First-principles data

| formula | space group | system | method | remark | result |
|---|---|---|---|---|---|
| tetragonal Bi4Zr4ZnMg3 | I4mm | - | HSE06 | - | DOS within ~0.4 eV of E_F 0.343 states/eV per atom; enthalpy of mixing ΔH_mix from the P4/nmm end members MgZrBi and ZnZrBi 6.172 meV per atom |
| tetragonal BaNaSF | P4/nmm | +1.2% uniaxial strain along [001] | r2SCAN | - | lattice parameter a 4.302 angstrom; unit cell dimension c 9.799 angstrom; density ρ 3.870 g/cc; average nearest-neighbour interatomic distance 2.706 angstrom; minimum distance from Ba to its nearest neighbors 2.643 angstrom; largest Ba–ligand distance in the first coordination shell 2.643 angstrom |
| orthorhombic HfCu2Rb2S4 | C222 | - | TPSS | doubtful: it includes the strain energy of another functional's geometry | ΔH_f -1.06 eV/atom |
| monoclinic Cs2TeBr3Cl3 | Cm | - | BLYP | - | directionally averaged hole effective mass (harmonic mean) 2.414 m0 |
| LaRhF6 | R-3 | - | WC | - | ΔH_f -2.74 eV/atom |
| monoclinic Sc4AsP2Bi | P2/m | - | r2SCAN | - | average volume per atom 21.1 Å^3/atom |
| monoclinic NaHBrI | Pm | - | MVS | - | effective mass of electrons 0.38 m0 |
| trigonal Sn3S2Se2Te2 | P3m1 | - | TM | - | DOS within ~0.2 eV of E_F 0.236 states/eV per atom |
| Mg3VRh4 | P4/mmm | - | r2SCAN | - | calculated band gap 0.00 eV |
| Mg2C | Fm-3m | - | HSE06 | - | lowest zone-centre optic mode frequency (negative when imaginary) 381.4 1/cm |
| Ga2AlAsSb2 | P3m1 | - | r2SCAN | - | density ρ 4.961 g/cc; average nearest-neighbour interatomic distance 2.558 angstrom; lattice parameter a 4.244 angstrom; unit cell dimension c 10.41 angstrom; mean bond length between the As site and its 4 nearest neighbours 2.534 angstrom |
| NiAg3 | Pmmm | - | PBEsol+DMFT | - | calculated band gap 0.00 eV |
| monoclinic Mn2Mg2S3Te | Pm | - | r2SCAN | - | net magnetization 0.00 μ_B/atom |
| MnRuNiAl | F-43m | +1.5% uniaxial strain along [001] | r²SCAN+rVV10 | - | DOS within ~0.2 eV of E_F 0.404 states/eV per atom; average electron speed at the Fermi level 1.901 10⁵ m/s; spin polarisation of the electronic states near the Fermi level 77.84 %; max. atomic spin moment m_s 3.473 μ_B; energy difference ΔE with respect to the unstrained lattice 1.705 meV per atom; applied uniaxial stress (σ > 0 for tension) 2.810 GPa |
| HfCuZn | Immm | - | PBEsol | - | ΔH_f -0.19 eV/atom |
| orthorhombic InNiFeNb | Imm2 | - | r2SCAN | - | density ρ 9.051 g/cc; average nearest-neighbour interatomic distance 2.678 angstrom; avg. distance from In to its 8 NNs 2.678 angstrom |
| cubic TaAlCa2O6 | Fm-3m | - | PBEsol | - | G_Hill 109.6 GPa; aggregate Young's modulus Y (VRH) 275.2 GPa; single-crystal elastic constant C11 346.9 GPa; single-crystal elastic constant C12 108.4 GPa; single-crystal elastic constant C44 103.5 GPa |
| GaAl2P3 | Imm2 | +2% uniaxial strain along [100], other dimensions held | r2SCAN | - | average nearest-neighbour interatomic distance 2.375 angstrom; minimum distance from Al to its nearest neighbors 2.374 angstrom; largest Al–ligand distance in the first coordination shell 2.389 angstrom |
| tetragonal AuPdSrSi2 | I-4m2 | +2.4% uniaxial strain along [110], other dimensions held | r2SCAN | - | average nearest-neighbour interatomic distance 2.667 angstrom; minimum distance from Pd to its nearest neighbors 2.553 angstrom; largest Pd–ligand distance in the first coordination shell 2.553 angstrom |
| rhombohedral VB2 | R-3m | - | PBEsol | - | lowest zone-centre optic mode frequency (negative when imaginary) 288.6 1/cm |
| ZrCuIn | P63mc | - | r²SCAN+SOC | - | average volume per atom 19.0 Å^3/atom |
| rhombohedral TiSrO3 | R-3 | -1.5% biaxial strain in the (10-10) plane | r2SCAN | - | energy difference ΔE with respect to the unstrained lattice 3.965 meV per atom; ⟨σ_∥⟩ (tension positive) -3.252 GPa |
| cubic AlNiP | F-43m | - | r2SCAN | - | average volume per atom 13.3 Å^3/atom |
| orthorhombic Cu2LiNaBr4 | I222 | - | LDA | doubtful: it includes the strain energy of another functional's geometry | ΔH_f -1.00 eV/atom |
| ZrHf2B6 | P6/mmm | - | r2SCAN | - | average volume per atom 10.0 Å^3/atom |
| tetragonal Ga2Pt2Ba | I4/mmm | - | HSE06 | - | calculated band gap 0.00 eV |
| tetragonal PbBeSb2 | I-42d | - | PBEsol | - | DOS within ~0.4 eV of E_F 0.189 states/eV per atom; G_Hill 23.66 GPa; aggregate Young's modulus Y (VRH) 60.77 GPa; single-crystal elastic constant C11 69.79 GPa; single-crystal elastic constant C12 36.89 GPa; single-crystal elastic constant C13 35.33 GPa |
| rhombohedral CuLi3Cl4 | R3m | - | r²SCAN+SOC | - | directionally averaged hole effective mass (harmonic mean) 1.824 m0 |
| triclinic PtBaSe6 | P-1 | - | HSE06 | - | calculated band gap 1.56 eV |
| rhombohedral PbSn2Ni3 | R32 | - | r2SCAN | - | density ρ 9.784 g/cc; average nearest-neighbour interatomic distance 2.550 angstrom; lattice parameter a 6.936 angstrom; unit cell dimension c 15.17 angstrom; mean bond length between the Ni site and its 8 nearest neighbours 2.609 angstrom |
| rhombohedral PbCdBr6 | R-3 | - | PBEsol | - | single-crystal elastic constant C33 41.61 GPa; single-crystal elastic constant C44 12.55 GPa; polycrystalline Poisson's ratio ν (Hill average) 0.294; longitudinal acoustic velocity (polycrystalline average) 2.423 km s⁻¹; polycrystalline shear wave velocity 1.309 km s⁻¹; Θ_D (elastic) 139.7 K |
| hexagonal CaSrOTe | P6_3mc | - | PBEsol | - | ΔH_f -2.05 eV/atom |